When an H atom (neighbours Zn at 1.77 Å (which has 3 O), In at 1.88 Å (4 O); nearest O at 2.80 and 2.83 Å) at an O vacancy with one H 3.1 Å away (charge 0; as H on metal; the missing O was bonded to 1 In, 1 Ga and 1 Zn; the metals nearest to the vacant site are In at 1.7 Å, Zn at 2.2 Å, Zn at 3.2 Å, In at 3.4 Å and Ga at 3.4 Å) in amorphous InGaZnO4 of low density (4.75 g/cm³) is calculated with DFT-r2SCAN (remark: not checked against measurements; a learned potential made the glass; this form is never the stable one in HSE06), the isotropic part of the ¹H hyperfine tensor is 25.8 MHz, the smallest-magnitude principal value of the ¹H hyperfine tensor is 24.1 MHz, the middle eigenvalue of the ¹H hyperfine matrix (ordered by magnitude) is 24.7 MHz and the ¹H HFCC (largest-magnitude principal component) is 28.4 MHz.